Computed values

We ran RPBE//rev-vdW-DF2 on CH3 adsorbed on Si-terminated C54-TiSi2(111) precovered with 4.4 CH3CH(CH3)O per nm² (1.36 nm² cell) (remark: the same calculation in rev-vdW-DF2 missed its lab check on clean surfaces; the surface itself rearranges; the layer rearranges into a higher form than its reference, and a lower one may exist; an adsorbed state may be short-lived; the layer has a lower arrangement that the search missed; the search may have missed a lower arrangement of the layer) and found that its adsorption energy (negative values indicate binding) is -0.67 eV and its change in adsorption energy relative to the clean surface (positive = weaker binding) is 1.05 eV.
When V_O with added F near the a-Al2O3/a-SiO2 interface (within non-crystalline Al2O3, 5.2 Å from interface no. 1) is calculated with HSE (remark: one site in one model; a nearby site is lower; a lower state of another sort isn't counted; includes a wider rearrangement of the stack; a lower structure may be missing; not checked against measurements), the binding energy (positive if bound) relative to interstitial F 5.1 Å into the amorphous Al2O3, Fermi level at the VBM of amorphous Al2O3 is 1.54 eV and the Eb (positive if bound) vs. interstitial F 5.1 Å into amorphous Al2O3, EF at mid-gap of amorphous Al2O3 is 1.54 eV.
We ran r2SCAN on HSE06 geometries on Cu at the Y position (Cu_Y) in cubic yttrium(III) oxide (charge +1, spin 1/2, on the Y site with 6 O at a mean 2.28 Å, about C1 symmetry, nucleus: O with 3 Y at 2.27 to 2.37 Å, with the most spin) (remark: in a test radical the isotropic part was over 25% off the all-electron value) and found that its ¹⁷O A_iso is -87.7 MHz and its uniaxial hyperfine constant b of the oxygen-17 nucleus (A∥ = a + 2b) is -113 MHz.
When a hydroxyl's O at interstitial H (charge +1) in amorphous InGaZnO4 generated with a cooling rate of 3 K/ps is calculated with LAK with a full core hole on r2SCAN geometries (remark: such values missed their lab check; a learned potential made the glass; some sites include a lasting rearrangement of the glass), the site-matched ΔE0 of the O K edge onset relative to the pristine host, averaged over 3 sites bonded to 2 In is 1.98 eV, the mean change in the oxygen K-edge X-ray absorption onset energy of the same atom on introducing the defect (5 sites coordinated to 2 In and 1 Zn) is 2.01 eV, the mean change in the oxygen K-edge X-ray absorption onset energy of the same atom on introducing the defect (4 sites coordinated to 1 In and 1 Ga) is 2.09 eV, the shift of the O K-edge absorption onset relative to the same atom without the defect, mean over the 3 sites bonded to 1 In, 1 Ga and 1 Zn is 1.48 eV, the mean change in the oxygen K-edge X-ray absorption onset energy of the same atom on introducing the defect (3 sites coordinated to 1 In and 1 Zn) is 1.60 eV and the mean change in the oxygen K-edge X-ray absorption onset energy of the same atom on introducing the defect (4 sites coordinated to 1 In and 2 Zn) is 1.87 eV.
When the reaction Al(C2H5)3Cl* + Cu* → Al(C2H5)2Cl* + Cu(C2H5)* on Al/Cu-terminated η2-CuAl(001) (axes b < c < a) is calculated with r2SCAN+rVV10//rev-vdW-DF2 (remark: the same calculation in rev-vdW-DF2 missed its lab check; the saddle is only one stage's, and another may be higher; DFT didn't follow the whole path), the reaction barrier referenced to the separately adsorbed reactants is 0.59 eV.
When the reaction [Ce(H2O)8]³⁺ + C3H6NO2⁻ ⇌ [Ce(C3H6NO2)(H2O)7]²⁺ + H2O in aqueous solution (ligand, in any protonation state: L-alaninate) is calculated with ωB97M-V/SMD//B3LYP-D4 with 12 explicit outer waters (remark: this method missed its lab check; the method's mean absolute error on like measurements is 2.5 log units), the log10 K_assoc at T = 25 °C is 2.5 and the standard Gibbs free energy of reaction at 25 °C is -14.1 kJ mol⁻¹.
We ran r2SCAN+rVV10 on a single O atom adsorbed on monolayer 1T-PtS2 (remark: this method missed its lab check on barriers) and found that its activation energy for adatom hopping along the easiest direction is 2.482 eV.
We ran RPBE + harmonic transition-state theory on rescaled r2SCAN geometries and vibrations on diffusion of interstitial S in tetragonal titanium trialuminide (TiAl3) (I4/mmm, no. 139) (fastest diffusion direction, in the (001) plane, p(H2S) = p(H2) = 1 bar, assuming a dilute solution and no compound formation) (remark: not checked against measurements; one saddle of the network is mostly a move of host atoms, with an assumed prefactor) and found that its log10 permeability in atoms/(m·s) at 100 °C is -19.9, its log10 permeability in atoms/(m·s) at 400 °C is -2.4 and its log10 permeability in atoms/(m·s) at 800 °C is 5.8.
When the Ba–Ba complex (Ba_Hf–Ba_Hf) in m-hafnium dioxide (charge -1, spin 1/2, about C1 symmetry, nucleus: Hf with 7 O at 2.03 to 2.23 Å, 6.57 Å from the atom with the most spin) is calculated with PBEsol on HSE06 geometries (remark: this charge is never the stable one; the isotropic part lacks core polarization), the A_iso(¹⁷⁷Hf) is 4.79 MHz and the axial part (A∥ − A_iso)/2 of the ¹⁷⁷Hf hyperfine tensor is 0.37 MHz.
When the Y–Nb complex (Y_Zr–Nb_Zr) in m-zirconium oxide (charge +1, spin 1/2, about C1 symmetry, nucleus: O with 3 Zr at 2.07 to 2.19 Å, 2.68 Å from the atom with the most spin) is calculated with HSE, the ¹⁷O A_iso is -10.2 MHz, the uniaxial hyperfine constant b of the oxygen-17 nucleus (A∥ = a + 2b) is -10.7 MHz, the ¹⁷O CQ is 0.96 MHz, the EFG asymmetry parameter η is 0.84, the local spin population from Voronoi analysis is 0.062 electrons and the s-projected spin magnetization within the atom's PAW sphere is 0.002 electrons.
We ran harmonic transition-state theory on RPBE//rev-vdW-DF2 on the reaction SiH3CH3* → SiH2CH3* + H* on Si-terminated IrSi(011) (axes b < a < c) precovered with 4.4 PF3 per nm² (1.57 nm² cell) (remark: the reactant is unbound in this method, so this means little) and found that its log10 kf(200 °C) in s⁻¹ is 1.9, its log10 kf(300 °C) in s⁻¹ is 3.4 and its log10 kf(400 °C) in s⁻¹ is 4.5.
When atomic Al adsorbed on Al-terminated γ-TiAl(110) precovered with 15.3 Al per nm² (1.37 nm² surface supercell) is calculated with rev-vdW-DF2, the net charge of the adsorbed species by Bader analysis is -0.05 e, the adsorption-induced work function change is 0.01 eV and the maximum harmonic vibrational wavenumber of the adsorbate is 188 cm⁻¹.
We ran LAK ΔSCF on r2SCAN geometries on a Zn atom (neighbours O at 1.91, 1.95, 1.96 and 2.07 Å; nearest metal Zn at 2.78 Å) in amorphous In-Zn oxide (In:Zn = 1:2) (defect-free, quenched sample 4) (remark: not checked against measurements; a learned potential made the glass) and found that its Zn 2p XPS binding energy shift vs. the mean over Zn atoms in the defect-free film is -0.09 eV.
When the Sn–Mg complex (Sn_Ga–Mg_Ga) in beta-gallia (C2/m, no. 12) (charge state 0, at the Ga site coordinated by 6 O at 1.94–2.07 Å) is calculated with r²SCAN, the mean QTAIM charge q(O) of 3 atoms 3.4 Å from the centre of the defect is -1.32 e, the Bader atomic charge at a single Ga site (distance to defect centre: 4.0 Å) is 2.00 e, the Bader atomic charge at a single Ga site (distance to defect centre: 4.5 Å) is 2.00 e and the Bader atomic charge at a single Ga site (distance to defect centre: 4.7 Å) is 2.00 e.
When an O atom (bonded to 1 H at 0.96 Å and 2 Al at 1.76 to 1.98 Å; bonded to the added H; 1.3 Å into the amorphous Al2O3 from the interface) at interstitial H (charge +1; 0.3 Å into the amorphous Al2O3 from the interface) in a stack of Al2O3 on As-terminated In0.5Ga0.5As(001) is calculated with HSE06 ΔSCF (remark: atoms' shifts narrowly missed their lab check; one small model of the interface; the alloy is an ordered stand-in; includes a wider rearrangement of the stack), the ΔEB(O 1s) relative to the same atom in the defect-free system is 1.85 eV.
When thermal-mode ALD Ir on Ir(111) (precursor: IrH(CO)4, co-reactant: N2H4) (doses: 10 Pa for 2 s then 100 Pa for 10 s, with 5 s purges) is calculated with a mean-field microkinetic model on r2SCAN+rVV10//rev-vdW-DF2 (worse than guessing on published processes) (remark: this model missed its lab check; the model has no sink for the precursor's carbon, so any that stays limits growth; unlimited, CVD-like growth from an endless supply of gas), the net growth per cycle (GPC) of Ir at 200 °C is 310 atoms/nm².